Task: estimate the diffusion Monte Carlo on cohesion (with LDA's fixed nodes) result for BeCN2 (space group I-4m2).
Answer: DMC cohesive energy 5.66 eV/atom

Q: What does diffusion Monte Carlo on cohesion (with LDA's fixed nodes) give for β-BeO?
A: The DMC cohesive energy is 6.06 eV/atom.
In the lab, BeO (P63mc) shows a cohesive energy of 282.8 kcal/mol.

Q: What does diffusion Monte Carlo on cohesion (with LDA's fixed nodes) give for B3AsP2 (space group Imm2)?
A: The DMC cohesive energy is 5.01 eV/atom.

Q: What does diffusion Monte Carlo on cohesion (with LDA's fixed nodes) give for YMgPTe (space group Pnma)?
A: The DMC cohesive energy is 4.34 eV/atom.

Task: estimate the diffusion Monte Carlo on cohesion (with LDA's fixed nodes) result for wurtzite MgTe.
Answer: DMC cohesive energy 3.10 eV/atom
In experiments on MgTe (phase not stated), the cohesive energy is 2.86 eV per atom (heats of formation).

Task: estimate the diffusion Monte Carlo on cohesion (with LDA's fixed nodes) result for Na2BaBeI6 (space group Cmc21).
Answer: DMC cohesive energy 2.98 eV/atom

Task: estimate the diffusion Monte Carlo on cohesion (with LDA's fixed nodes) result for Te2SeO9 (space group P-3c1).
Answer: DMC cohesive energy 3.10 eV/atom

Task: estimate the diffusion Monte Carlo on cohesion (with LDA's fixed nodes) result for B24C3O2 (space group Cm).
Answer: DMC cohesive energy 6.40 eV/atom

Task: estimate the diffusion Monte Carlo on cohesion (with LDA's fixed nodes) result for BaCaB4C4 (space group P4/nbm).
Answer: DMC cohesive energy 6.24 eV/atom

Q: What does diffusion Monte Carlo on cohesion (with LDA's fixed nodes) give for α-BeSO4?
A: The DMC cohesive energy is 4.88 eV/atom.

Q: What does diffusion Monte Carlo on cohesion (with LDA's fixed nodes) give for SrP (space group P-62m)?
A: The DMC cohesive energy is 3.66 eV/atom.

Q: What does diffusion Monte Carlo on cohesion (with LDA's fixed nodes) give for MgB4 (space group Pnma)?
A: The DMC cohesive energy is 5.26 eV/atom.

Q: What does diffusion Monte Carlo on cohesion (with LDA's fixed nodes) give for Ca2MgO3 (space group P-3m1)?
A: The DMC cohesive energy is 5.28 eV/atom.

Task: estimate the diffusion Monte Carlo on cohesion (with LDA's fixed nodes) result for BNO4 (space group P21).
Answer: DMC cohesive energy 4.67 eV/atom

Task: estimate the diffusion Monte Carlo on cohesion (with LDA's fixed nodes) result for CaAlO(AsO4) (space group C2/c).
Answer: DMC cohesive energy 5.41 eV/atom

Task: estimate the diffusion Monte Carlo on cohesion (with LDA's fixed nodes) result for BaSb2O6 (space group P-31m).
Answer: DMC cohesive energy 4.80 eV/atom